DFT results

Calculations on WTa2S4Se2 in P-6m2 with DFT (LDA) yield a N(E) within ~0.2 eV of E_F of 0.594 states/eV per atom. Calculations on Mo2VSi2 in P4/mbm with DFT (PBEsol) yield a N(E) within ~0.2 eV of E_F of 0.826 states/eV per atom.